## TiPS3 (R-3), sheet, 2 layers
PBE+D3(BJ) results
workfunction: 4.24 eV

## ordered RuGe0.5Si0.5 (No. 123), gallium-on-germanium substitution, site fraction 1/8
GGA-PBEsol results
length of lattice vector a: 2.949 Å
cell length c: 5.933 Å
mean dopant-site bond length (CN = 8): 2.604 Å
relative change in volume per atom: -0.090 %

## orthorhombic ZnGeN2 (Pna21), (100) surface, 8.2 Å film
HSE06@PBE results
VBM depth below vacuum: 6.46 eV

## CaMg3Te8 (No. 148)
GGA-PBE results
mh* (harmonic average over directions): 0.517 m_e

## ordered InSe0.5S0.5(100) slab (No. 31), slab thickness = 8.2 Å
GGA-PBEsol results
electron affinity (EA): 4.46 eV

## Ru2RhNiAl4 (No. 166), neutral antisite ruthenium on the rhodium sublattice, 32-atom simulation cell
revPBE results
remark: doubtful: the average over energy may be far from the value at the Fermi level itself, and can even change the other way
N(E) within ~0.4 eV of EF: 0.253 states/eV per atom

## Ba2LaNbO6 (C2/m), (010) surface, 6.1 Å film
GGA-PBE results
electron affinity (EA): 2.37 eV

## rock-salt ZrN, neutral nitrogen interstitial, 32-atom cell, N-rich growth conditions
DFT-LDA results
remark: doubtful: it includes the strain energy of another functional's geometry
ΔEf: 2.11 eV

## α′-CoFe(110) slab, slab thickness = 4.0 Å
GGA-PBEsol results
average nearest-neighbour interatomic distance: 2.333 Å
slab thickness between the outermost nuclei: 1.988 Å
separation of the closest pair of atoms: 2.333 Å

## HfSnS4 (No. 156), arsenic-on-sulfur substitution (site 1 of 4), site fraction 1/16
HSEsol results
remark: doubtful
total spin moment per cell: 0.000 μB
maximum spin magnetic moment on a single atom: 0.000 μB

## CoPdSi2(001) slab (No. 4), slab thickness = 4.6 Å
DFT-LDA results
workfunction: 4.92 eV

## MoCo2B4 (Immm)
DFT-LDA results
N(E) within ~0.2 eV of EF: 0.254 states/eV per atom